Simulation summary

* Bi2Sb4S2Te7 [P3m1], substitutional Se impurity at the Te site (site 5 of 7), 1 in every 21 substituted: DFT (LDA) (remark: doubtful: the cells may differ in a second way, such as a distortion that only some of them made, so their differences needn't come from the stated change) substitution energy -0.16 eV
* ordered InP0.125As0.875 [Cm], substitutional S impurity at the As site (site 4 of 7), 1 in every 21 substituted: DFT-r2SCAN (remark: doubtful) substitution energy -0.07 eV
* Mg2WRh3 [P4/mmm], substitutional Au impurity at the Rh site (next to 8 Mg and 4 Rh), 1 in every 12 substituted: DFT-PBEsol substitution energy -0.61 eV
* MgAl2O4 [Cmcm], Te substituting for Al, 1 in 12: MACE-MPA-0 (machine-learned potential) substitution energy 8.86 eV
* OII-HfO2, substitutional Cu impurity at the Hf site, 1 in every 16 substituted: MACE-MPA-0 (machine-learned potential) substitution energy 11.22 eV
* HfNb2P [Cmcm], substitutional Ti impurity at the Hf site, 1 in every 6 substituted: MS-PBEl (remark: doubtful: it includes the strain energy of another functional's geometry) substitution energy 0.33 eV
* Ag5Al7 [Pm], substitutional Au impurity at the Ag site (site 1 of 4), 1 in every 10 substituted: SevenNet-l3i5 (machine-learned potential) substitution energy -0.41 eV
* TiHf5NbC7 [Cm], substitutional B impurity at the C site (site 2 of 7), 1 in every 21 substituted: MACE-MPA-0 (machine-learned potential) substitution energy 1.15 eV
* Hf6PtSe2 [P31m], P substituting for Se, 1 in 12: SevenNet-l3i5 (machine-learned potential) substitution energy -0.79 eV
* Cs2SrCdAs2 [P-4m2], Rb substituting for Cs, 1 in 8: DFT-r2SCAN substitution energy 0.09 eV
* KAgF6 [R-3m], substitutional Hg impurity at the Ag site, 1 in every 4 substituted: MACE-MPA-0 (machine-learned potential) substitution energy 0.63 eV
* CaSeO3 [P21/c], H substituting for O (site 2 of 3), 1 in 24: DFT-PBEsol substitution energy 4.35 eV